DFT results

| formula | symmetry | case | functional | result |
|---|---|---|---|---|
| Y3Sn7 | #65 | - | HSE06 hybrid DFT | DOS near EF (about ±0.4 eV) 0.343 states/eV per atom |
| Ag2CuInS4 | I-4 | - | DFT (PBEsol) | DOS near EF (about ±0.4 eV) 0.601 states/eV per atom |
| Pt4CoCuAl6 | I4/mmm | - | DFT (PBEsol) | DOS near EF (about ±0.4 eV) 0.358 states/eV per atom; highest Gamma-point phonon wavenumber of the calculated cell 358.9 cm^-1 |
| W2IrPt | #123 | neutral antisite platinum on the tungsten sublattice (Pt_{W}), 36-atom supercell | r2SCAN meta-GGA | DOS near EF (about ±0.4 eV) 0.620 states/eV per atom |